Simulation summary

[r2SCAN+rVV10] P21/c monoclinic phase of Hf0.5Zr0.5O2 with In dopants on 12.5% of cation sites and Ta co-dopants on 12.5%, relaxed lattice parameters and positions (zero stress), one Hf12Zr12In4Ta4O64 SQS, no configurational averaging (remark: not checked against measurements): shortest edge of the pseudocubic cell = 5.097 Å, middle edge of the pseudocubic cell = 5.197 Å, longest edge of the pseudocubic cell = 5.262 Å
[DD-PBE0 + transition-state theory with r2SCAN prefactors] oxygen vacancy in amorphous mixed In–Ga oxide, metal ratio In:Ga = 1:2, 180-atom supercell, sample 4 (remark: a learned potential made the glass; not checked against measurements; corrected for the glass's own relaxation): activation energy of the defect's diffusivity (charge +2, 100 to 400 °C) = 1.32 eV, log10 of the diffusivity's Arrhenius prefactor in cm²/s (charge +2, 100 to 400 °C) = -1.2
[harmonic transition-state theory on optB88-vdW//rev-vdW-DF2] the reaction CH2C(CH2)N* → CH2CN* + CH2* on Si-terminated NiSi2(111) (remark: the same calculation in rev-vdW-DF2 missed its lab check on barriers): log10 of the forward rate constant in s⁻¹ (200 °C) = -6.0, log10 of the forward rate constant in s⁻¹ (300 °C) = -2.6, log10 of the forward rate constant in s⁻¹ (400 °C) = -0.2, log10 of the backward rate constant in s⁻¹ (300 °C, per site at unit coverages) = 6.0
[ωB97X-D3(BJ)] gaseous NbCl, name: niobium monochloride: Nb-Cl distance = 2.298 Å